Calculated properties

Task: estimate the rev-vdW-DF2 result for ordered Hf0.5Ti0.5S0.5SeTe0.5 (space group Pm) (remark: doubtful: the cell's symmetry or starting geometry may have kept it from a lower structure).
Answer: electronic DOS in a window of about ±0.2 eV centered on the Fermi energy 0.264 states/eV per atom

Task: estimate the DFT (PBEsol) result for Ti2MoGe2Si4 (space group C222).
Answer: electronic DOS in a window of about ±0.2 eV centered on the Fermi energy 0.303 states/eV per atom